Simulation summary

optB88-vdW//r2SCAN+rVV10 predicts that the reaction O-H* + Ru(acac)2(CO)2 → O-Ru(acac)(CO)2* + Hacac (Ru(acac)2(CO)2 = bis(acetylacetonato)dicarbonylruthenium) at a full inhibitor layer of acetic acid (bound by AcOH + OH* → C2H3O2* + H2O; 3.4 per nm²) on OH-terminated amorphous SiO2 (4.1 OH nm⁻²) (1.45 nm² supercell) (remark: not checked against measurements; one patch of a glass that a learned potential made; other bonds change too; the slab has a lower form) has a ΔE_r for forming the adsorbed products from the non-interacting reactants of 0.26 eV and a reaction energy from the separated reactants to the separated products of 0.45 eV.
RPBE//rev-vdW-DF2 predicts that the reaction CH3CH(CH3)CH2C(CH3)CH3* → CH3CH(CH3)CHC(CH3)CH3* + H* on Ru(10-15) (remark: not checked against measurements) has a ΔE of reaction with adsorbates at infinite separation of -0.70 eV.
DFT (r2SCAN) gives a Sb atom occupying a N lattice site (Sb_{N}) in gallium mononitride (GaN) (net spin moment: 2 μB for charge +2, 1 μB for charge +1) (remark: the spin is unsure; from an extrapolated curve; such barriers missed their lab check, and real ones can be far lower) a classical e⁻ capture barrier (CCD curve crossing, q_initial = +2) of 1.73 eV.
DFT (r2SCAN) gives interstitial H near the Si0.5Ge0.5/Si(001) interface, with the Si0.5Ge0.5 pseudomorphic (site 1.4 Å into the Si0.5Ge0.5 layer from interface 1, +1 charge state bonded to 1 Ge + 1 Si, -1 charge state bonded to 1 Si) (remark: one site in one model; its depth differs with its charge; the same calculation in HSE06 missed its lab check) a U_eff (q = 0) of -0.35 eV.
HSE06 on r2SCAN geometries predicts that an O atom (bonded to 3 In; 2.94 Å from the defect) at interstitial H (charge +1; as a hydroxyl; nearest metals In at 2.6 Å, In at 2.6 Å, In at 3.0 Å, Ga at 3.2 Å and In at 3.8 Å) in amorphous In-Ga-Zn oxide (In:Ga:Zn = 3:1:1) (remark: such values missed their lab check; a learned potential made the glass) has a NQCC C_Q for ¹⁷O of 5.16 MHz.
RPBE predicts that a threefold-coordinated Si atom with one dangling bond and three Si neighbours, near the interface between Si2N2O and Si(001) (1.0 Å into the Si from interface 2, total charge 0, reaction: Si-H + H2O → Si-OH + H2) (remark: one path at one site in one model; the bonds that change differ from those named; not checked against measurements) has an E_a,fwd of 1.06 eV, an activation energy of the reverse reaction of 1.07 eV and an E_FS − E_IS of 0.00 eV.
HSE06 on r2SCAN geometries gives a Ga atom (bonded to 4 O; to 5 O without the defect; 2.58 Å from the defect) at interstitial H (charge +1; as a hydroxyl; nearest metals Ga at 2.3 Å, Ga at 2.6 Å, In at 2.7 Å, Ga at 2.9 Å and Ga at 3.1 Å) in low-density amorphous InGaZnO4 (4.75 g/cm³) (remark: such values missed their lab check; a learned potential made the glass; includes a lasting rearrangement of the glass) a gallium-71 quadrupolar coupling C_Q of -36.2 MHz.
rev-vdW-DF2//PBE0-D3(BJ) gives the gas-phase reaction Pt(MeCp)(CH3)3 → Pt(MeCp)(CH3) + C2H6 (remark: not checked against measurements; a ground state's spin is unsure) a reaction enthalpy at 298 K of 83.0 kJ mol⁻¹.
hybrid DFT (HSE06) gives interstitial C (C_{i}) in gallium monoarsenide (GaAs) (charge +1, spin 1/2, about C2v symmetry, nucleus: C with 1 Ga at 1.90 Å and 2 As at 1.92 Å, part of the defect and with the most spin) a smallest-magnitude principal value of the ¹³C hyperfine tensor of 42.8 MHz, an intermediate-magnitude principal value of the ¹³C hyperfine tensor of 44.1 MHz, a principal ¹³C hyperfine coupling constant of largest magnitude of 227 MHz and a core-polarization correction to the ¹³C Fermi-contact hyperfine coupling of -73.3 MHz.
hybrid DFT (HSE06) predicts that an O vacancy near an interface of the HfO2/SiO2/Si(001) stack (0.1 Å into the amorphous HfO2 from interface 2, the first interface of SiO2 with HfO2, at a site bonded to 2 Hf + 1 Si) (remark: one site in one model) has a total spin moment in charge state -1 of 1 μ_B, a shortest Si-Hf distance across the vacancy in charge state -1 of 2.75 angstrom and a Hirshfeld spin moment of the Hf atom carrying the most spin, charge state -1 of 0.26 μ_B.
LAK + Boltzmann transport with a constant mean free path predicts that hexagonal Sn5Ir6B2 (#189) (r2SCAN-optimized geometry) (remark: the same calculation in r2SCAN missed its lab check) has a n_H(295 K) from the magnitude of the mean Hall coefficient of 3.07 ×10²² cm⁻³ and a Hall mobility μ_H at 295 K per nanometer of mean free path of 0.694 cm² V⁻¹ s⁻¹.
CCSD(T)//ωB97X-D3(BJ) gives the gas-phase dissociative ionization e⁻ + SiMe3(SH) → SiMe2(SH) + CH3⁺ + 2 e⁻ (remark: not checked against measurements) a thermodynamic energy threshold E_thr at 0 K of 13.68 eV.